DFT results

compound, symmetry, theory, result
PrGaO3, Pnma, r2SCAN, Pr RMS displacement per axis at 298 K 0.068 Å; Ga RMS displacement per axis at 298 K 0.059 Å; O RMS displacement per axis at 298 K 0.077 Å
double perovskite Ba₂MnMoO₆, -, r²SCAN+U, Ba RMS displacement per axis at 298 K 0.082 Å; Mn RMS displacement per axis at 298 K 0.074 Å; Mo RMS displacement per axis at 298 K 0.058 Å; O RMS displacement per axis at 298 K 0.095 Å
SrAl₂Ge₂O₈, P3̄, r2SCAN, Sr RMS displacement per axis at 298 K 0.095 Å; Al RMS displacement per axis at 298 K 0.078 Å; Ge RMS displacement per axis at 298 K 0.076 Å; O RMS displacement per axis at 298 K 0.104 Å
cubic YOF, F4̄3m, r2SCAN, Y RMS displacement per axis at 298 K 0.063 Å; O RMS displacement per axis at 298 K 0.075 Å; F RMS displacement per axis at 298 K 0.078 Å